orthorhombic AuSn$_8$Sb in C222, biaxially strained by -1.6% in the (001) plane by PBE (remark: doubtful: the k-mesh, or the interpolation on it, may be too coarse) => density of states within about 0.2 eV of the Fermi level 0.533 states/eV per atom
NbSnS4 in P-3m1 by LDA => density of states within about 0.2 eV of the Fermi level 0.355 states/eV per atom
Sc2CuGeN4 in P-6m2 by PBE => density of states within about 0.2 eV of the Fermi level 0.444 states/eV per atom
rhombohedral CaLu$_2$ZrCu$_4$ in R$\bar{3}$m, +1.5% strain along [0001], no Poisson relaxation by PBE => density of states within about 0.2 eV of the Fermi level 0.765 states/eV per atom, energy relative to the unstrained cell 0.942 meV/atom, uniaxial stress, positive in tension 1.255 GPa